Calculated properties

a single W adatom on Ru(0001) with Co in a quarter of its top layer; GGA-PBEsol (remark: the added element's arrangement is assumed); adatom–Ru bond length (shortest) at the lowest-barrier diffusion transition state: 2.25 Å; adatom height at the transition state of the easiest hop, relative to the clean surface's outermost atom: 1.68 Å; net atomic charge from Bader analysis at the saddle of the easiest hop: 0.42 e; absolute Hirshfeld spin moment of the adatom at the saddle point of the easiest hop: 0.03 μ_B
tetragonal ZrAl3 (I4/mmm), (103) slab, outer planes as cut: Zr/Al/Zr/Al at depths of 0.0/0.5/0.9/1.3 Å, axes: 4.0 × 4.0 × 17.3 Å; rev-vdW-DF2 (remark: not checked against measurements); E_surf (at mid-range chemical potentials): 2.42 J/m²; E_surf (Al-poor limit): 2.24 J/m²; E_surf (Al-rich limit): 2.59 J/m²
underdense amorphous InGaZnO4 of density 4.75 g/cm³, O atom (bonded to 2 Ga and 1 Zn; 3.79 Å from the defect) at interstitial H (charge -1; as a hydroxyl; nearest metals Zn at 2.5 Å, In at 2.8 Å, Ga at 2.9 Å, In at 2.9 Å and Ga at 3.5 Å); LAK on r²SCAN geometries (remark: such values missed their lab check; a learned potential made the glass; it may ionize in a larger cell; metals trap two of the electrons, and in HSE06 such forms are almost never as stable as charge +1; includes a lasting rearrangement of the glass); ¹⁷O quadrupole coupling constant (C_Q): 4.82 MHz
bare Cu(111), reaction Hf(OtBu)4 → C16H35HfO4* + H* (by C-H scission; Hf(OtBu)4 = tetrakis(tert-butoxo)hafnium), 1.48 nm² cell, gas at 10 Pa; transition-state theory on r²SCAN+rVV10 (remark: this method missed its lab check on sticking probabilities); Arrhenius activation energy of the surface reaction starting from the adsorbed state at 250 °C: 1.12 eV; base-10 logarithm of the Arrhenius A factor for reaction from the adsorbed precursor state in s⁻¹ at 250 °C: 12.7; log10(k/s⁻¹) from the adsorbed state at 250 °C: 1.9; log10 of the back-reaction rate constant in s⁻¹ at 250 °C: 6.6; log10 of the reactive uptake coefficient at 250 °C: -4.5
orthorhombic Hf3P2 (Pnma), r²SCAN geometry, b < c < a setting; r2SCAN meta-GGA; vF (Fermi-surface average): 3.52 ×10⁵ m/s
the gas-phase ion-pair formation e⁻ + SiMe2(OSiMe3)2 → SiMe2(OSiMe3)⁺ + OSiMe3⁻ + e⁻, parent molecule: octamethyltrisiloxane; B2GP-PLYP-D3(BJ)//ωB97X-D3(BJ) (remark: not checked against measurements); Eth (thermochemical, 0 K): 8.86 eV
C (Fd-3m), interstitial Al; r2SCAN meta-GGA; r_min(Al–C), charge state q = +2: 1.69 Å; r_min(Al–C), charge state q = +1: 1.72 Å; r_min(Al–C), charge state q = 0: 1.81 Å; r_min(Al–C), charge state q = -1: 1.76 Å; r_min(Al–C), charge state q = -2: 1.77 Å
polar orthorhombic (Pca21) ZrO2 with Gd on 18.8% of the cation sites and compensating vacancies on 4.69% of the O sites, stress-free, one quasi-random Zr26Gd6O61 cell, single domain, axis 1 the long one and 3 along the polarization as counted from fluorite; GGA-PBEsol (remark: not checked against measurements; the polar phase is strongly distorted; a more distorted form of the stress-free polar phase is lower; linear only in small strains); stiffness matrix element C44: 61 GPa; stiffness matrix element C55: 53 GPa; stiffness matrix element C66: 69 GPa
amorphous Al2O3 with 7.2 OH per nm², HfCl4 adsorbed on a full inhibitor layer of acetic acid (bound by AcOH + OH* → C2H3O2* + H2O; 5.4 per nm²), 1.11 nm² cell; r²SCAN+rVV10 (remark: not checked against measurements; includes a rearrangement of the surface; one patch of a glass that a learned potential made; the reference layer relaxed to a lower form; the slab has a lower form); energy change on adsorption of the intact molecule (negative if bound): -1.88 eV
amorphous oxide of In and Ga in the atomic ratio 1:1, O atom (bonded to 3 In and 1 Ga; 3.53 Å from the defect) at interstitial H (charge -1; as a hydroxyl; nearest metals Ga at 2.4 Å, In at 2.6 Å, Ga at 2.9 Å, Ga at 3.0 Å and Ga at 3.1 Å); r2SCAN meta-GGA (remark: not checked against measurements; a learned potential made the glass; metals trap two of the electrons, and in HSE06 such forms are almost never as stable as charge +1; includes a lasting rearrangement of the glass; without the cell's charged background, about 0.2 eV higher per unit of positive charge; with the core hole its sign may differ); initial-state ΔBE(O 1s) vs. the O mean in the defect-free film: 0.22 eV; defect-induced initial-state shift in the O 1s binding energy of the same atom: -0.11 eV
methylated a-SiO2 representing SiOCH, with surface densities of 2.8 nm⁻² for Si-CH3 and 1.4 nm⁻² for OH, bis(ethylcyclopentadienyl)ruthenium adsorbed on a full inhibitor layer of 1,3-diisopropylimidazol-2-ylidene (bound by IiPr + H* → C9H17N2*; 0.7 per nm²), in-plane cell area 1.45 nm²; transition-state theory on HSE06-D3(BJ)//r²SCAN+rVV10 (remark: not checked against measurements; one patch of a glass that a learned potential made; the slab may have a lower form; with estimated vibrations); activation energy of non-dissociative desorption at 250 °C (Arrhenius): 0.78 eV; log10 of the first-order rate constant for molecular desorption in s⁻¹ at 150 °C: 8.9; log10 of the first-order rate constant for molecular desorption in s⁻¹ at 250 °C: 10.7; log10 of the first-order rate constant for molecular desorption in s⁻¹ at 350 °C: 11.9
fluorosilicate glass (SiOF) with 7% F (modelled as Si36F8O68), reaction Si-F + NH3 → Si-NH2 + HF of one molecule with one Si-F bond, at one 1.58 Å bond picked for a low transition state, with the attacked Si bonded to F at 1.58, O at 1.60, O at 1.61 and O at 1.62 Å, and the leaving F to Si at 1.58 Å, the 1st of 2 such; r²SCAN on r²SCAN+rVV10 geometries (remark: the same calculation in r2SCAN+rVV10 missed its lab check on reaction energies; the glass is a bond-switching model); reaction energy (relative to the gas-phase molecule and pristine glass, by-product in the gas phase, negative if exothermic): 0.79 eV
CH3CH2C* dissociation to CH3CHC* + H* on the NiSi(111) surface exposing both Ni and Si; RPBE//rev-vdW-DF2 (remark: not checked against measurements); ΔE of reaction with adsorbates at infinite separation: -0.19 eV
NbI5* + Si* → NbI4* + SiI* on Si-terminated NbSi2(10-12); harmonic transition-state theory on RPBE//rev-vdW-DF2 (remark: the surface itself rearranges; a pose with a barely broken bond is lower; only an estimate, as no saddle converged); log10 of the backward rate constant in site⁻¹ s⁻¹ at 300 °C and unit coverages: -4.4
SnO2 (space group P42/mnm) with 3.12% of the Sn atoms replaced by Ce (8.6×10²⁰ cm⁻³), neutral dopants in a periodic supercell, undoped r2SCAN lattice parameters, without SOC; HSE06 on r²SCAN geometries (remark: not checked against measurements); mean energy of the Ce f level in the conduction band (above the valence band edge): 4.38 eV; bottom of the Ce f level in the conduction band (above the valence band edge): 4.17 eV; top of the Ce f level in the conduction band (above the valence band edge): 4.63 eV; filling of the Ce f level in the conduction band: 0.0 %; share on Ce of the Ce f level in the conduction band: 93 %
the gas-phase dissociative ionization e⁻ + BCl(NEt2) → B(NEt2)⁺ + Cl + 2 e⁻; r²SCAN-D4//ωB97X-D3(BJ) (remark: not checked against measurements); Eth (thermochemical, 0 K): 11.67 eV